Calculated properties

DFT-r2SCAN predicts that Ca11Fe2N10 (calcium iron nitride) (Cm) has an atomic volume of 17.4 Å3/atom.
DFT-r2SCAN predicts that Ba3As4O12 (Im-3m) has a magnetization M of 0.00 μB/atom.
r2SCAN, from the optical spectrum predicts that NdNiO3 (Pnma) has an intraband plasma frequency of 2.85 eV.
DFT (LDA) gives Ga4Se3S2 (C2/m) a spin-fluctuation contribution μ_s to the electron-electron repulsion of 0.03.
DFT-HSE06 predicts that Al4CO4 (aluminum tetraoxycarbide) (Cmc2_1) has a theoretical E_g (direct) of 5.29 eV, a theoretical density of 2.74 g/cm^3 and an E_hull (compound itself excluded from the hull) of -14 meV/atom.
HSE06+D3 predicts that MoSe2 (molybdenum diselenide) (R3m) has a theoretical E_g (direct) of 2.11 eV, a theoretical density of 7.47 g/cm^3 and an E_hull (compound itself excluded from the hull) of -239 meV/atom. In the lab, MoSe2 (2H, P63/mmc) shows a smallest direct gap of 1.6 eV and a density of 6.9 g/cm³.
Slack's formula on r2SCAN's elastic constants predicts that cubic indium phosphide (F-43m) has a lattice thermal conductivity at 300 K from the Slack model of 13.6 W m-1 K-1. As measured, it has a thermal conductivity of 68 W/(m K) (cubic, 300 K).
Meep, on r2SCAN predicts that LiPd6In8 intermetallic (Pm-3m) has a WGP extinction ratio at 365 nm of 18.8 dB and a wire grid polarizer transmission (365 nm) of 63 %.
r2SCAN+U predicts that BiNiO3 (P-1) has a theoretical density of 8.87 g/cm^3 and an E_hull (compound itself excluded from the hull) of 26 meV/atom.
DFT-r2SCAN predicts that SrAu2Ga2 intermetallic (P4/nmm) has an atomic volume of 21.4 Å3/atom.
r2SCAN+U, with PBEsol+U's ε∞ predicts that fingerite (Cu11V6O26) has an ω_max(Γ) with LO–TO splitting of 995 1/cm and a birefringence in the static limit of 1.09.
r2SCAN+rVV10 gives hexagonal gallium(II) sulfide a max. principal κ_L (300 K, BTE, r2SCAN) of 40.45 W m-1 K-1.